## BaCr(AsO4)2 (C2/m)
r2SCAN+U results
phonon free energy Fph(50 K): 73 meV atom⁻¹
phonon free energy Fph(100 K): 71 meV atom⁻¹
phonon free energy Fph(200 K): 61 meV atom⁻¹
phonon free energy Fph(298 K): 44 meV atom⁻¹
phonon free energy Fph(600 K): -44 meV atom⁻¹
phonon free energy Fph(1000 K): -214 meV atom⁻¹

## PbFCl-type BaHBr
r2SCAN and r2SCAN+rVV10 results
static dielectric constant: 8.5

## Cu4TiSe4 (I-42m)
HSE06 hybrid DFT results
electronic part of the relative permittivity (εel): 8.12
index of refraction: 2.85
linear birefringence: 0.018
R (below Eg): 0.231
electronic contribution to the polarizability: 29.8 Å³ per formula unit

## orthorhombic As2 Cd1 Sr2 (Cmc21)
r2SCAN and r2SCAN+rVV10 results
static dielectric constant: 15.4